Calculated properties

Within r2SCAN, the (011) surface plane of lanthanum pentaphosphide (LaP$_5$) [P2$_1$/m] (P-terminated, with P, P and P beneath) is found to have a surface energy of 0.65 J/m².
Within r2SCAN+rVV10, BaGaPtSr [R3m] is found to have a magnetisation of 0.015 T and a spin polarisation at Fermi level of -3 %.
Within r2SCAN with HSE06 band edges, a Cr atom occupying a Sn lattice site in wurtz-kesterite Li$_2$Se$_4$SnZn is found to have a transition level above valence band (+1/0) of 0.28 eV, a transition level below conduction band (+1/0) of 2.29 eV, a transition level above valence band (0/-1) of 1.69 eV and a transition level below conduction band (0/-1) of 0.89 eV.
Within r2SCAN, the (001) surface plane of Al$_2$MnSSe$_3$ [P1] (terminated by a half layer of Al, with SeS beneath, from the bulk band edges) is found to have an ionization potential of 7.34 eV.
Within r2SCAN, the (111) surface plane of NZn$_3$Zr$_3$ [Fd-3m] (terminated by 3 Zr, with ZnN$_3$ beneath) is found to have a work function of 3.34 eV.
Within r2SCAN, the (110) surface plane of Ba$_2$HfO$_6$Sn [Fm-3m] (terminated by a half layer of O, with Ba$_2$HfSnO$_2$ beneath, from the bulk band edges) is found to have an ionization potential of 6.65 eV.
Within r2SCAN, the (011) surface plane of AlCo$_6$Fe$_5$ [Immm] (terminated by a half layer of Al, with Co beneath) is found to have a work function of 4.05 eV.
Within r2SCAN, the (011) surface plane of CGaZr$_3$ [Cmcm] (Zr-terminated, with Zr and Zr beneath) is found to have a work function of 3.57 eV.
Within HSE06, H at an interstitial site adjacent to H at an interstitial site in alpha-quartz silica [P3$_2$21] (remark: H_i–H_i(+2) is lower with its parts further apart; shallow levels aren't counted) is found to have a highest stable charge of 2 e.
Within r2SCAN, the (010) surface plane of Al$_2$N$_4$Sr$_3$ [Pnna] (terminated by a half layer of SrAl, with N beneath) is found to have an outer atoms move out from slab middle (Sr) of -0.19 Å and an outer atoms move out from slab middle (Al) of -1.06 Å.
Within r2SCAN, the (10-11) surface plane of CHf$_6$N$_2$ [P-31m] (Hf-terminated, with N, Hf, Hf and C beneath) is found to have a work function of 3.05 eV.
The (001) surface plane of Ba$_2$CdH$_6$O$_{16}$P$_4$ [P2$_1$/c] (terminated by O (out of BaO), with 2 H beneath, from the bulk band edges) was studied in HSE06, where its electron affinity equals 2.72 eV.